First-principles data

- tetragonal NbMoWCrN2 in P4mm, tetragonal: PBEsol+DMFT largest lasting magnetic moment of any d shell in the paramagnetic regime 1.728 μ_B, highest instantaneous on-site magnetic moment of the d electrons 2.421 μ_B
- cubic CrRh3(311) surface in Pm-3m, cubic, 4.5 Å thick: PBEsol+DMFT largest lasting magnetic moment of any d shell in the paramagnetic regime 0.907 μ_B, highest instantaneous on-site magnetic moment of the d electrons 2.259 μ_B, mass enhancement factor 1.452
- LiNbOsSn in F-43m, Al substituting for Sn, 25% Al: PBEsol+DMFT largest lasting magnetic moment of any d shell in the paramagnetic regime 0.053 μ_B, highest instantaneous on-site magnetic moment of the d electrons 1.710 μ_B
- YScFe2CGe2 in Cm, (010) surface, 5.8 Å film: PBEsol+DMFT largest lasting magnetic moment of any d shell in the paramagnetic regime 0.705 μ_B, highest instantaneous on-site magnetic moment of the d electrons 1.866 μ_B, mass enhancement factor 1.511
- chalcopyrite AgGaS2, substitutional ruthenium on the gallium site (Ru_Ga), sublattice concentration 1/10: PBEsol+DMFT largest lasting magnetic moment of any d shell in the paramagnetic regime 0.794 μ_B, highest instantaneous on-site magnetic moment of the d electrons 1.532 μ_B
- tetragonal ScMnGe in I4/mmm, tetragonal, substitutional yttrium on the scandium site (Y_Sc), sublattice concentration 1/10: PBEsol+DMFT largest lasting magnetic moment of any d shell in the paramagnetic regime 3.415 μ_B, highest instantaneous on-site magnetic moment of the d electrons 3.603 μ_B
- PtNi2Cu3 in Pm: PBEsol+DMFT largest lasting magnetic moment of any d shell in the paramagnetic regime 0.305 μ_B, highest instantaneous on-site magnetic moment of the d electrons 1.019 μ_B, mass enhancement factor 1.855
- cubic FeIr3 in Pm-3m, cubic, substitutional aluminum on the iron site (Al_Fe), sublattice concentration 1/8: PBEsol+DMFT largest lasting magnetic moment of any d shell in the paramagnetic regime 1.559 μ_B, highest instantaneous on-site magnetic moment of the d electrons 2.311 μ_B
- NiBiSe, (001) slab, ~9 Å thick, outermost Bi replaced by In: PBEsol+DMFT largest lasting magnetic moment of any d shell in the paramagnetic regime 0.190 μ_B, highest instantaneous on-site magnetic moment of the d electrons 1.006 μ_B, mass enhancement factor 1.333
- trigonal PdNiSn2 in P-3m1, trigonal: PBEsol+DMFT largest lasting magnetic moment of any d shell in the paramagnetic regime 0.069 μ_B, highest instantaneous on-site magnetic moment of the d electrons 0.966 μ_B, mass enhancement factor 1.128
- hexagonal HfMn6Ge6 in P6/mmm, hexagonal, neutral antisite manganese on the germanium sublattice (Mn_Ge) (site 1 of 3), 39-atom supercell: PBEsol+DMFT largest lasting magnetic moment of any d shell in the paramagnetic regime 2.437 μ_B, highest instantaneous on-site magnetic moment of the d electrons 3.000 μ_B
- tetragonal Cr2AgS4 in I41/amd, tetragonal, substitutional zinc on the silver site (Zn_Ag), sublattice concentration 1/4: PBEsol+DMFT largest lasting magnetic moment of any d shell in the paramagnetic regime 2.958 μ_B, highest instantaneous on-site magnetic moment of the d electrons 3.217 μ_B
- monoclinic Sc6Co3AsP2 in C2, monoclinic: PBEsol+DMFT largest lasting magnetic moment of any d shell in the paramagnetic regime 0.253 μ_B, highest instantaneous on-site magnetic moment of the d electrons 1.431 μ_B, mass enhancement factor 1.288
- tetragonal TaMnRh6 in P4/mmm, tetragonal: PBEsol+DMFT largest lasting magnetic moment of any d shell in the paramagnetic regime 3.671 μ_B, highest instantaneous on-site magnetic moment of the d electrons 3.832 μ_B
- CoCuIn in Cmcm, Ga substituting for In, 1 in 8: PBEsol+DMFT largest lasting magnetic moment of any d shell in the paramagnetic regime 0.783 μ_B, highest instantaneous on-site magnetic moment of the d electrons 1.565 μ_B
- tetragonal CrRh2 in I41/amd, tetragonal: PBEsol+DMFT largest lasting magnetic moment of any d shell in the paramagnetic regime 1.437 μ_B, highest instantaneous on-site magnetic moment of the d electrons 2.522 μ_B, mass enhancement factor 2.215